Relaxed structures from a DFT study of C on N's site at the perfect basal screw dislocation in AlN (P63mc)

They can include metastable forms and reference structures, such as a clean host or a free molecule. Learned potentials proposed many of the starting structures, and made any amorphous part.

The defect in the dipole's cell (Al288CN287, charge -1), relaxed in r2SCAN:
576
Lattice="16.2484 -14.9327 1.5532 16.1962 14.9327 -1.5536 0 0 12.4276" pbc="T T T"
N 22.72 7.177 -0.649
Al 10.132 7.76 -0.601
Al 20.929 7.768 -0.475
N 20.934 9.667 -0.456
Al 11.93 10.249 -0.459
N 20.92 4.712 -0.366
Al 11.942 5.278 -0.386
N 11.928 7.17 -0.439
N 17.322 7.182 -0.365
Al 15.527 7.77 -0.361
N 15.531 9.663 -0.364
Al 17.323 10.256 -0.357
N 15.534 4.687 -0.278
Al 17.325 5.287 -0.289
N 17.323 12.151 -0.289
Al 15.527 12.744 -0.268
N 11.927 2.184 -0.161
Al 20.898 2.812 -0.213
N 17.312 2.199 -0.111
Al 15.525 2.79 -0.127
N 15.555 -0.298 0.123
Al 17.34 0.3 0.101
N 20.917 -0.296 0.199
Al 11.958 0.283 0.161
N 3.779 2.198 0.182
Al 29.07 2.802 0.178
N 17.352 -2.782 0.292
Al 15.559 -2.196 0.267
Al 22.68 0.335 0.269
N 25.386 2.208 0.337
N 11.963 -2.804 0.359
Al 20.954 -2.193 0.386
N 10.2 -0.316 0.353
Al 10.177 -2.202 0.503
Al 7.443 2.784 0.518
N 10.164 -5.277 0.624
Al 22.761 -4.67 0.619
N 22.737 -2.777 0.597
N 7.441 4.678 0.58
Al 25.449 5.26 0.595
N 26.386 -5.282 0.927
Al 6.534 -4.68 0.932
N 9.215 7.165 0.937
Al 23.643 7.758 0.877
N 6.522 -2.779 0.961
Al 26.39 -2.18 1.037
Al 23.665 2.798 1.045
N 23.656 4.697 0.982
Al 9.226 5.269 0.95
N 20.017 7.189 1.096
Al 12.833 7.767 1.12
N 12.837 9.658 1.105
Al 20.023 10.252 1.115
N 28.181 -2.793 1.19
Al 4.731 -2.203 1.172
N 26.415 -0.301 1.242
N 9.179 2.179 1.236
N 12.846 4.682 1.195
Al 20.017 5.295 1.188
N 14.628 7.176 1.194
Al 18.223 7.772 1.18
N 18.227 9.667 1.188
Al 14.627 10.254 1.19
Al 6.483 0.319 1.304
N 18.224 4.699 1.273
Al 14.636 5.281 1.259
N 14.631 12.148 1.27
Al 18.224 12.739 1.272
N 4.723 -0.305 1.373
N 31.789 -0.292 1.439
Al 28.175 0.294 1.391
N 14.624 2.192 1.444
N 19.989 2.207 1.386
Al 12.837 2.788 1.379
Al 18.211 2.8 1.419
Al 1.124 0.302 1.461
N 14.667 -12.727 1.672
Al 18.246 -12.134 1.697
N 12.872 -0.308 1.73
N 18.238 -0.294 1.683
Al 14.651 0.292 1.659
Al 20.018 0.314 1.7
N 28.154 2.201 1.717
N 18.262 -10.235 1.839
Al 14.67 -9.649 1.849
N 14.66 -2.791 1.837
Al 18.253 -2.192 1.838
Al 4.685 2.804 1.778
N 12.882 -10.233 1.917
Al 20.053 -9.641 1.926
N 14.664 -7.752 1.913
Al 18.259 -7.161 1.93
N 18.26 -5.267 1.922
Al 14.661 -4.687 1.916
N 20.041 -2.783 1.94
Al 12.867 -2.204 1.884
Al 9.223 0.266 1.899
N 6.439 2.171 1.938
Al 26.373 2.799 1.883
N 20.053 -7.749 2.016
Al 12.864 -7.175 1.983
N 12.868 -5.279 1.998
Al 20.057 -4.678 1.995
N 23.711 -0.291 1.96
N 9.238 -2.785 2.101
N 26.38 4.69 2.11
Al 6.508 5.269 2.122
N 9.24 -7.764 2.167
Al 23.671 -7.17 2.233
N 23.676 -5.271 2.2
Al 9.248 -4.687 2.192
Al 23.676 -2.186 2.156
N 7.454 -5.269 2.462
Al 25.471 -4.676 2.459
Al 7.455 -2.196 2.502
Al 22.726 5.272 2.546
N 22.723 7.174 2.457
Al 10.131 7.763 2.505
N 25.457 -2.782 2.553
N 10.156 4.676 2.551
Al 20.93 7.767 2.632
N 3.82 -2.785 2.726
N 7.503 -0.3 2.71
N 22.655 2.182 2.742
N 20.926 4.709 2.741
Al 11.942 5.28 2.72
N 11.928 7.174 2.666
N 17.322 7.182 2.742
Al 15.527 7.77 2.747
N 15.531 9.664 2.743
N 20.935 9.666 2.651
Al 11.931 10.248 2.651
Al 17.323 10.256 2.75
Al 29.083 -2.19 2.771
Al 25.44 0.28 2.769
Al 10.152 2.791 2.777
N 15.534 4.688 2.828
Al 17.325 5.287 2.819
N 17.323 12.151 2.818
Al 15.528 12.743 2.841
N 29.098 -0.295 2.935
N 11.926 2.184 2.946
Al 20.904 2.81 2.895
N 2.03 -0.295 2.988
Al 3.81 0.307 2.975
Al 30.873 0.299 3.006
N 17.312 2.199 2.997
Al 15.526 2.791 2.98
N 17.351 -12.732 3.228
Al 15.561 -12.138 3.24
N 15.554 -0.298 3.231
Al 17.338 0.301 3.21
N 20.935 -0.299 3.297
Al 11.958 0.283 3.268
N 3.779 2.198 3.289
Al 29.062 2.794 3.283
N 15.572 -10.239 3.388
Al 17.361 -9.646 3.4
N 17.351 -2.783 3.4
Al 15.559 -2.196 3.375
Al 22.7 0.326 3.369
N 25.399 2.196 3.434
N 20.96 -10.231 3.48
Al 11.97 -9.651 3.493
N 11.957 -7.752 3.546
N 17.359 -7.751 3.475
Al 15.563 -7.165 3.468
N 15.564 -5.27 3.471
Al 17.358 -4.679 3.466
N 11.963 -2.803 3.465
Al 20.955 -2.197 3.492
N 10.2 -0.316 3.459
Al 20.963 -7.165 3.587
N 20.966 -5.268 3.566
Al 11.961 -4.697 3.559
Al 10.177 -2.202 3.61
Al 7.443 2.784 3.624
Al 10.158 -7.176 3.704
N 10.164 -5.275 3.73
Al 22.761 -4.671 3.728
N 22.743 -2.774 3.701
N 7.441 4.679 3.686
Al 25.447 5.272 3.707
N 22.755 -7.766 3.761
N 26.385 -5.275 4.031
Al 6.534 -4.678 4.039
N 9.215 7.165 4.042
Al 23.642 7.761 3.984
N 6.522 -2.778 4.067
Al 26.395 -2.189 4.149
N 23.66 4.69 4.089
Al 9.226 5.268 4.056
Al 23.667 2.79 4.162
N 20.018 7.187 4.203
Al 12.833 7.767 4.228
N 12.838 9.656 4.212
Al 20.023 10.251 4.222
N 28.184 -2.795 4.299
Al 4.731 -2.203 4.279
N 26.419 -0.306 4.304
N 9.178 2.179 4.342
N 12.846 4.682 4.3
Al 20.02 5.293 4.294
N 14.628 7.175 4.3
Al 18.224 7.772 4.287
N 18.227 9.666 4.294
Al 14.628 10.254 4.298
Al 6.483 0.319 4.41
N 18.227 4.698 4.379
Al 14.635 5.281 4.366
N 14.632 12.147 4.378
Al 18.225 12.739 4.379
N 4.723 -0.305 4.479
N 31.783 -0.292 4.541
Al 28.177 0.291 4.505
N 19.994 2.203 4.491
Al 12.837 2.788 4.485
Al 18.215 2.798 4.525
Al 1.121 0.301 4.566
N 14.623 2.192 4.55
N 14.658 -12.732 4.775
Al 18.246 -12.135 4.804
N 12.872 -0.307 4.837
N 18.244 -0.294 4.787
Al 14.65 0.292 4.766
Al 20.029 0.311 4.804
N 28.153 2.196 4.823
N 18.263 -10.236 4.945
N 14.66 -2.79 4.944
Al 18.255 -2.193 4.945
Al 4.686 2.804 4.884
N 12.879 -10.241 5.019
Al 14.668 -9.652 4.956
Al 20.053 -9.641 5.033
N 14.662 -7.754 5.021
Al 18.259 -7.161 5.037
N 18.26 -5.267 5.028
Al 14.662 -4.685 5.023
N 20.044 -2.784 5.046
Al 12.867 -2.203 4.991
Al 9.223 0.266 5.005
N 6.439 2.171 5.044
Al 26.377 2.803 4.992
N 20.053 -7.749 5.123
Al 12.865 -7.169 5.091
N 12.869 -5.276 5.105
Al 20.057 -4.679 5.102
N 23.716 -0.289 5.058
N 9.238 -2.783 5.208
N 26.382 4.692 5.213
Al 6.508 5.267 5.229
N 9.239 -7.758 5.275
Al 23.671 -7.171 5.34
N 23.676 -5.271 5.306
Al 9.248 -4.685 5.299
Al 23.679 -2.186 5.265
N 7.453 -5.267 5.569
Al 25.471 -4.678 5.569
Al 7.455 -2.195 5.609
N 22.723 7.172 5.563
Al 10.132 7.76 5.612
N 25.458 -2.784 5.653
N 10.156 4.675 5.657
Al 22.727 5.269 5.654
Al 20.93 7.766 5.738
N 3.821 -2.785 5.832
N 7.503 -0.3 5.817
N 20.927 4.707 5.848
Al 11.942 5.278 5.827
N 11.928 7.17 5.772
N 17.323 7.181 5.848
N 15.532 9.662 5.85
N 20.935 9.665 5.758
Al 11.931 10.246 5.761
Al 29.084 -2.19 5.886
Al 25.445 0.281 5.852
N 22.661 2.183 5.852
Al 10.152 2.79 5.884
N 15.535 4.687 5.934
Al 17.325 5.286 5.925
Al 15.528 7.769 5.854
Al 17.324 10.255 5.857
N 17.326 12.15 5.924
Al 15.53 12.743 5.949
N 29.098 -0.296 6.041
Al 20.908 2.806 6.003
N 2.032 -0.295 6.091
Al 3.811 0.307 6.08
Al 30.873 0.297 6.116
N 11.926 2.184 6.053
N 17.313 2.198 6.101
Al 15.526 2.79 6.086
N 17.348 -12.732 6.333
Al 15.557 -12.14 6.345
N 15.556 -0.298 6.337
Al 17.342 0.3 6.315
N 20.938 -0.3 6.401
Al 11.958 0.283 6.375
N 3.779 2.198 6.395
Al 29.062 2.791 6.393
N 15.571 -10.241 6.493
Al 17.36 -9.647 6.506
N 17.352 -2.783 6.506
Al 15.56 -2.196 6.481
Al 22.706 0.324 6.481
N 25.402 2.201 6.525
N 20.96 -10.231 6.586
Al 11.972 -9.65 6.599
N 17.358 -7.751 6.582
Al 15.563 -7.165 6.574
N 15.564 -5.27 6.577
Al 17.359 -4.678 6.573
N 11.963 -2.801 6.572
Al 20.958 -2.197 6.599
N 10.2 -0.315 6.567
N 11.957 -7.751 6.652
Al 20.964 -7.165 6.694
N 20.966 -5.269 6.672
Al 11.962 -4.694 6.666
Al 10.176 -2.201 6.717
Al 7.443 2.783 6.731
Al 10.159 -7.171 6.812
N 10.165 -5.272 6.837
Al 22.762 -4.672 6.837
N 22.745 -2.776 6.805
N 7.441 4.677 6.793
Al 25.448 5.278 6.813
N 22.755 -7.769 6.867
N 26.386 -5.282 7.135
Al 6.533 -4.676 7.146
N 9.215 7.162 7.149
Al 23.641 7.762 7.09
N 6.522 -2.777 7.174
N 23.662 4.691 7.198
Al 9.226 5.267 7.163
Al 26.393 -2.192 7.26
Al 23.674 2.787 7.281
N 20.017 7.187 7.309
Al 12.834 7.762 7.334
N 12.839 9.648 7.316
Al 20.023 10.252 7.329
N 28.185 -2.798 7.408
Al 4.731 -2.202 7.386
N 26.417 -0.31 7.363
N 9.178 2.179 7.449
N 12.846 4.681 7.408
Al 20.018 5.292 7.4
N 14.63 7.173 7.407
Al 18.223 7.771 7.394
N 18.227 9.666 7.402
Al 14.627 10.252 7.405
Al 6.483 0.319 7.518
N 18.225 4.697 7.485
Al 14.636 5.279 7.472
N 14.637 12.143 7.483
Al 18.225 12.739 7.486
N 4.722 -0.305 7.586
N 31.796 -0.293 7.642
Al 28.17 0.286 7.626
N 19.989 2.202 7.595
Al 12.837 2.788 7.592
Al 18.213 2.798 7.63
Al 1.127 0.302 7.67
N 14.624 2.192 7.657
N 14.658 -12.733 7.882
Al 18.247 -12.134 7.909
N 12.873 -0.307 7.944
N 18.245 -0.295 7.893
Al 14.651 0.292 7.872
Al 20.031 0.31 7.909
N 28.152 2.199 7.931
Al 4.685 2.804 7.991
N 12.881 -10.241 8.122
N 18.263 -10.236 8.051
Al 14.67 -9.651 8.061
Al 20.053 -9.641 8.14
N 14.663 -7.753 8.127
Al 18.259 -7.161 8.144
N 18.26 -5.267 8.135
Al 14.663 -4.684 8.13
N 14.661 -2.789 8.051
Al 12.867 -2.204 8.098
Al 18.256 -2.193 8.051
Al 9.223 0.266 8.113
Al 26.378 2.821 8.092
N 20.053 -7.749 8.23
Al 12.867 -7.166 8.197
N 12.87 -5.274 8.211
Al 20.058 -4.679 8.209
N 20.045 -2.784 8.151
N 23.704 -0.285 8.154
N 6.438 2.171 8.151
N 9.238 -2.784 8.316
N 26.393 4.71 8.309
Al 6.508 5.266 8.336
N 9.238 -7.753 8.379
Al 23.67 -7.174 8.447
N 23.674 -5.279 8.412
Al 9.248 -4.686 8.408
Al 23.686 -2.184 8.373
N 7.452 -5.266 8.675
Al 25.471 -4.682 8.674
Al 7.455 -2.196 8.717
N 22.721 7.176 8.667
Al 10.131 7.758 8.72
N 25.453 -2.804 8.751
N 10.156 4.674 8.765
Al 22.722 5.275 8.758
Al 20.929 7.768 8.845
N 3.821 -2.785 8.939
N 7.503 -0.3 8.925
Al 25.454 0.284 8.944
Al 11.942 5.277 8.934
N 11.928 7.169 8.881
N 20.934 9.666 8.865
Al 11.931 10.239 8.865
Al 29.085 -2.189 8.998
N 22.642 2.178 8.953
Al 10.152 2.79 8.991
N 15.534 4.686 9.042
N 20.922 4.708 8.953
Al 17.325 5.286 9.031
N 17.323 7.181 8.955
Al 15.527 7.768 8.961
N 15.531 9.661 8.958
Al 17.323 10.256 8.964
N 17.325 12.151 9.032
N 29.137 -0.3 9.133
Al 20.898 2.806 9.108
Al 15.528 12.743 9.055
N 2.031 -0.295 9.2
Al 3.81 0.307 9.188
Al 30.889 0.301 9.215
N 11.927 2.184 9.16
N 17.312 2.198 9.208
Al 15.526 2.789 9.193
N 17.352 -12.732 9.438
N 15.556 -0.298 9.443
Al 17.342 0.3 9.42
Al 15.562 -12.137 9.45
N 20.933 -0.301 9.509
Al 11.958 0.283 9.482
N 3.779 2.198 9.503
Al 29.071 2.803 9.495
N 15.573 -10.238 9.598
Al 17.362 -9.646 9.612
N 17.352 -2.783 9.612
Al 15.56 -2.196 9.588
Al 22.708 0.317 9.596
N 25.363 2.284 9.595
N 20.96 -10.232 9.693
Al 11.978 -9.641 9.701
N 17.359 -7.75 9.689
Al 15.564 -7.164 9.681
N 15.565 -5.269 9.684
Al 17.359 -4.678 9.68
N 11.963 -2.803 9.68
Al 20.959 -2.196 9.706
N 10.2 -0.316 9.674
N 11.96 -7.745 9.756
Al 20.964 -7.165 9.801
N 20.965 -5.269 9.78
Al 11.961 -4.697 9.774
Al 10.177 -2.202 9.824
Al 7.443 2.783 9.838
Al 10.158 -7.178 9.921
N 10.163 -5.276 9.945
Al 22.763 -4.672 9.941
N 22.745 -2.778 9.91
N 7.441 4.677 9.901
Al 25.448 5.251 9.921
N 22.754 -7.771 9.975
N 26.383 -5.286 10.245
Al 23.643 7.755 10.197
Al 6.534 -4.679 10.254
N 6.522 -2.778 10.282
N 23.646 4.705 10.304
Al 9.226 5.267 10.271
N 9.215 7.162 10.258
Al 26.395 -2.161 10.374
Al 23.658 2.807 10.358
N 20.017 7.188 10.416
Al 12.834 7.762 10.442
N 12.839 9.648 10.429
Al 20.022 10.252 10.436
N 28.196 -2.823 10.514
Al 4.731 -2.203 10.493
C 26.407 -0.253 10.515
N 12.846 4.68 10.515
Al 20.017 5.294 10.506
N 14.63 7.172 10.515
Al 18.223 7.772 10.5
N 18.227 9.667 10.509
Al 14.625 10.255 10.51
Al 6.483 0.319 10.625
N 9.178 2.179 10.557
N 18.224 4.698 10.593
Al 14.636 5.279 10.58
N 14.631 12.148 10.592
Al 18.224 12.74 10.593
N 4.722 -0.305 10.693
Al 28.189 0.31 10.713
N 19.987 2.204 10.704
Al 12.837 2.787 10.699
Al 18.211 2.798 10.738
N 31.791 -0.291 10.756
Al 1.125 0.303 10.78
N 14.624 2.192 10.764
N 14.667 -12.728 10.986
Al 18.246 -12.134 11.017
N 18.242 -0.294 11
Al 14.651 0.291 10.979
Al 20.027 0.311 11.015
N 28.187 2.236 11.039
N 12.873 -0.308 11.051
Al 4.685 2.804 11.098
N 12.885 -10.23 11.224
N 18.263 -10.235 11.159
Al 14.672 -9.648 11.168
Al 20.053 -9.641 11.247
N 14.665 -7.751 11.234
N 18.26 -5.266 11.242
Al 14.662 -4.686 11.237
N 14.66 -2.79 11.158
Al 12.867 -2.204 11.205
Al 18.255 -2.192 11.158
Al 9.223 0.266 11.219
Al 26.376 2.75 11.186
N 20.053 -7.749 11.337
Al 12.866 -7.173 11.307
Al 18.26 -7.161 11.251
N 12.869 -5.277 11.32
Al 20.058 -4.678 11.316
N 20.044 -2.783 11.259
N 23.648 -0.296 11.291
N 6.438 2.171 11.259
N 9.238 -2.785 11.423
N 26.379 4.67 11.428
Al 6.508 5.268 11.443
N 9.239 -7.768 11.488
N 23.672 -5.278 11.519
Al 9.248 -4.687 11.514
Al 23.677 -2.177 11.48
Al 23.67 -7.173 11.554
N 7.453 -5.27 11.782
Al 25.469 -4.682 11.782
Al 7.455 -2.196 11.823
N 25.445 -2.804 11.886
N 10.156 4.675 11.872
Al 22.72 5.275 11.867
N 3.82 -2.785 12.046
N 7.503 -0.3 12.032
Al 29.078 -2.182 12.087
Al 25.438 0.278 12.095
N 22.646 2.194 12.062
Al 10.152 2.79 12.098
N 2.031 -0.294 12.309
N 29.118 -0.289 12.265
Al 3.81 0.307 12.296
Al 30.881 0.303 12.33
N 17.351 -12.731 12.547
Al 15.56 -12.137 12.559
N 15.572 -10.238 12.707
Al 17.361 -9.646 12.72
N 20.96 -10.232 12.8
Al 11.967 -9.666 12.811
N 17.359 -7.75 12.796
Al 15.564 -7.165 12.789
N 15.565 -5.27 12.791
Al 17.359 -4.678 12.787
N 11.956 -7.76 12.865
Al 20.963 -7.165 12.908
N 20.965 -5.269 12.887
Al 11.961 -4.697 12.88
Al 10.158 -7.181 13.025
N 22.755 -7.768 13.083
